Simulation summary

CaCu5-type LaNi5 in P6/mmm, hexagonal / r2SCAN / imaginary part of the dielectric constant due to interband transitions at 0.5 eV: 73 / imaginary part of the dielectric constant due to interband transitions at 0.75 eV: 46 / imaginary part of the dielectric constant due to interband transitions at 1 eV: 43 / imaginary part of the dielectric constant due to interband transitions at 1.25 eV: 37 / imaginary part of the dielectric constant due to interband transitions at 1.5 eV: 31 / imaginary part of the dielectric constant due to interband transitions at 2 eV: 24
orthorhombic BiGeLa2 in Cmcm, orthorhombic / r2SCAN+rVV10 / imaginary part of the dielectric constant due to interband transitions at 0.5 eV: 20 / imaginary part of the dielectric constant due to interband transitions at 0.75 eV: 18 / imaginary part of the dielectric constant due to interband transitions at 1 eV: 16 / imaginary part of the dielectric constant due to interband transitions at 1.25 eV: 11 / imaginary part of the dielectric constant due to interband transitions at 1.5 eV: 12 / imaginary part of the dielectric constant due to interband transitions at 2 eV: 14
Y2CoSi3 in P6/mmm / r2SCAN / imaginary part of the dielectric constant due to interband transitions at 3 eV: 14 / imaginary part of the dielectric constant due to interband transitions at 5 eV: 11
rhombohedral Ag2Mg4Rh in R-3m, rhombohedral / r2SCAN / imaginary part of the dielectric constant due to interband transitions at 0.5 eV: 73 / imaginary part of the dielectric constant due to interband transitions at 0.75 eV: 36 / imaginary part of the dielectric constant due to interband transitions at 1 eV: 26 / imaginary part of the dielectric constant due to interband transitions at 1.25 eV: 22 / imaginary part of the dielectric constant due to interband transitions at 1.5 eV: 16 / imaginary part of the dielectric constant due to interband transitions at 2 eV: 16
orthorhombic BPtV in Cmcm, orthorhombic / r2SCAN / imaginary part of the dielectric constant due to interband transitions at 3 eV: 17 / imaginary part of the dielectric constant due to interband transitions at 5 eV: 10
Sr3AuAl3Si2 in P-62m / r2SCAN / imaginary part of the dielectric constant due to interband transitions at 0.5 eV: 6.9 / imaginary part of the dielectric constant due to interband transitions at 0.75 eV: 11 / imaginary part of the dielectric constant due to interband transitions at 1 eV: 20 / imaginary part of the dielectric constant due to interband transitions at 1.25 eV: 31 / imaginary part of the dielectric constant due to interband transitions at 1.5 eV: 34 / imaginary part of the dielectric constant due to interband transitions at 2 eV: 29
tetragonal MoRu3Ti4 in P4/mmm, tetragonal / r2SCAN / imaginary part of the dielectric constant due to interband transitions at 3 eV: 27 / imaginary part of the dielectric constant due to interband transitions at 5 eV: 13
cubic CMn3Sn in Pm-3m, cubic / r2SCAN / imaginary part of the dielectric constant due to interband transitions at 3 eV: 14 / imaginary part of the dielectric constant due to interband transitions at 5 eV: 8.7
tetragonal Ag2BiSn in P4/mmm, tetragonal / r2SCAN / imaginary part of the dielectric constant due to interband transitions at 0.5 eV: 76 / imaginary part of the dielectric constant due to interband transitions at 0.75 eV: 67 / imaginary part of the dielectric constant due to interband transitions at 1 eV: 50 / imaginary part of the dielectric constant due to interband transitions at 1.25 eV: 32 / imaginary part of the dielectric constant due to interband transitions at 1.5 eV: 25 / imaginary part of the dielectric constant due to interband transitions at 2 eV: 19
monoclinic AuGa2La2 in C2/m, monoclinic / r2SCAN / imaginary part of the dielectric constant due to interband transitions at 3 eV: 8.8 / imaginary part of the dielectric constant due to interband transitions at 5 eV: 8.3
CaGaAl in P4/nmm / r2SCAN / imaginary part of the dielectric constant due to interband transitions at 3 eV: 17 / imaginary part of the dielectric constant due to interband transitions at 5 eV: 5.1
orthorhombic Ge2NiRu in Pmc2_1, orthorhombic / r2SCAN / imaginary part of the dielectric constant due to interband transitions at 0.5 eV: 28 / imaginary part of the dielectric constant due to interband transitions at 0.75 eV: 32 / imaginary part of the dielectric constant due to interband transitions at 1 eV: 33 / imaginary part of the dielectric constant due to interband transitions at 1.25 eV: 27 / imaginary part of the dielectric constant due to interband transitions at 1.5 eV: 30 / imaginary part of the dielectric constant due to interband transitions at 2 eV: 18
Pd7CuAs2 in I4/mmm / r2SCAN / imaginary part of the dielectric constant due to interband transitions at 0.5 eV: 75 / imaginary part of the dielectric constant due to interband transitions at 0.75 eV: 40 / imaginary part of the dielectric constant due to interband transitions at 1 eV: 33 / imaginary part of the dielectric constant due to interband transitions at 1.25 eV: 25 / imaginary part of the dielectric constant due to interband transitions at 1.5 eV: 17 / imaginary part of the dielectric constant due to interband transitions at 2 eV: 15
LaAm3N4 in Cmmm / r2SCAN / imaginary part of the dielectric constant due to interband transitions at 0.5 eV: 33 / imaginary part of the dielectric constant due to interband transitions at 0.75 eV: 20 / imaginary part of the dielectric constant due to interband transitions at 1 eV: 13 / imaginary part of the dielectric constant due to interband transitions at 1.25 eV: 8.7 / imaginary part of the dielectric constant due to interband transitions at 1.5 eV: 6.1 / imaginary part of the dielectric constant due to interband transitions at 2 eV: 6.3
Ti4MoPd in P4/mmm / r2SCAN / imaginary part of the dielectric constant due to interband transitions at 3 eV: 15 / imaginary part of the dielectric constant due to interband transitions at 5 eV: 11
tetragonal DyGe2Rh2 in I4/mmm, tetragonal / r2SCAN / imaginary part of the dielectric constant due to interband transitions at 0.5 eV: 48 / imaginary part of the dielectric constant due to interband transitions at 0.75 eV: 38 / imaginary part of the dielectric constant due to interband transitions at 1 eV: 31 / imaginary part of the dielectric constant due to interband transitions at 1.25 eV: 23 / imaginary part of the dielectric constant due to interband transitions at 1.5 eV: 20 / imaginary part of the dielectric constant due to interband transitions at 2 eV: 16